Simulation summary

1. Zr (P6₃/mmc), migration of the iridium interstitial: PBEsol on r2SCAN geometries (remark: the same calculation in r2SCAN missed its lab check; a lower path may be missing) energy of the highest transition state relative to the substitutional impurity 1.21 eV
2. indium gallium oxide (amorphous, 1 In per 2 Ga), O atom (bonded to 1 In and 3 Ga at 1.91 to 2.32 Å), pristine, quenched model 7: r2SCAN with semicore states (remark: such values missed their lab check; a learned potential made the glass) ¹⁷O quadrupole coupling constant (C_Q) 2.99 MHz